First-principles data

Calculations on Y3ThP4 [C2/m] with r2SCAN meta-GGA yield a formation enthalpy of -1.9 eV/atom. With r²SCAN+rVV10, we obtain for hexagonal BaCdOSe [P63mc, no. 186] a volume of 25 Å^3/atom. With r²SCAN, we obtain for CuGaSe2 doped to 10^16 cm⁻³ with beryllium and prepared at a growth temperature of 950 °C, a copper share of 1 and an anion share of 0.5 (remark: in holes, at the solubility limit) a log10 of the doping limit per cubic centimeter of 20.99. Calculations on a 1% compressively strained H/Ge4Si1/H film with a sheet hole concentration of 5 × 10¹² cm⁻² with r2SCAN meta-GGA yield a Stark shift of the band gap of 12 meV, a gate voltage of -0.121 V and a capacitance equivalent thickness of 1.86 nm. With r2SCAN meta-GGA, we obtain for hexagonal LaMg2 [P63/mmc, no. 194] a magnetic moment of 0.0 Bohr magnetons per atom. Calculations on a (112)-oriented surface of tetragonal LaIrSi3 [I4mm, no. 107] with r2SCAN meta-GGA yield a surface energy σ of 1.4 J m-2. With r2SCAN meta-GGA, we obtain for CsNa2BaH5 [C2] a volume of 20 Å^3/atom. Calculations on BiZr2F11 [Ibam] with HSE06 hybrid DFT yield a theoretical band gap of 6.6 eV. With r2SCAN meta-GGA, we obtain for GaN: the GaN(10−10) surface with 2 N and 4 H added, structure a13884 an energy relative to the starting structure of -1.18 eV. With r2SCAN meta-GGA, we obtain for a (010)-oriented surface of orthorhombic TiAs2 [Pnnm, no. 58] a surface energy σ of 1.0 J m-2. Calculations on trigonal Li2ThBi2 [P-3m1, no. 164] with HSE06 hybrid DFT yield a theoretical band gap of 0.7 eV. Calculations on tetragonal HfV2N [P4/nmm, no. 129] with r²SCAN+rVV10 yield a max. atomic moment of 1.28 Bohr magnetons, a saturation magnetic polarisation J_s of 0.00 T and a modulus of the electron spin polarization P(E_F) of 0.0 %.